Calculated properties

Q: What does PBEsol give for the (110) L21 NbNi₂Ga surface (4.2 Å thick)?
A: The WF is 4.67 eV.

Q: What does PBEsol give for a (001)-cut slab of Ag₈Cu (~11 Å thick ({311} of the parent cubic lattice), outermost Ag replaced by Zn)?
A: The WF is 4.33 eV.

Task: estimate the PBEsol result for the (010) surface of TaNb2W2Si10 (Fmmm) (8.0 Å film).
Answer: WF 4.33 eV

Task: estimate the HSE06 result for the (100) surface of Y3Ge2 (P4/mbm) (11.3 Å film).
Answer: WF 3.01 eV

Task: estimate the PBEsol result for the (101̄0) CoPt₅ surface (#189) (16.4 Å thick).
Answer: WF 5.34 eV

Q: What does r²SCAN+SOC give for the (100) CaHfIr surface (#129) (11.2 Å thick)?
A: The WF is 3.28 eV.

Task: estimate the PBEsol result for the (110) surface of YAgCu (I4mm) (10.0 Å film).
Answer: WF 3.54 eV

Task: estimate the r²SCAN result for the (100) surface of Hf2TiIrO8 (Cmm2) (10.0 Å film).
Answer: WF 6.33 eV

Q: What does vdW-DF2 give for the (10-10) surface of La3Rh2CuIn3 (P-62m) (13.0 Å film)?
A: The WF is 3.16 eV.

Q: What does LDA give for the (001) Ba₂ScO₄ surface (#139) (13.2 Å thick)?
A: The WF is 4.52 eV.

Task: estimate the r²SCAN result for the (100) SrRuSi₃ surface (#107) (8.4 Å thick).
Answer: WF 3.56 eV

Q: What does PBEsol give for the (100) β-molybdenum monoboride surface (#63) (7.8 Å thick)?
A: The WF is 4.44 eV.

Q: What does PBEsol give for the (100) Fe₅O₈ surface (#12) (4.8 Å thick) (remark: doubtful)?
A: The WF is 5.10 eV.

Q: What does WC give for the (001) MgRh₂Si surface (#63) (10.5 Å thick)?
A: The WF is 4.11 eV.

Q: What does HSE06 give for the (001) PtPd₈Sn₂ surface (#71) (11.8 Å thick)?
A: The WF is 4.82 eV.

Task: estimate the HSEsol result for the (100) CaPt₂Ga₂ surface (#139) (8.2 Å thick).
Answer: WF 3.88 eV